First-principles data

According to DFT-HSE06, CsSnBr3 (I4/mcm) has an average volume per atom of 39.8 Å^3/atom.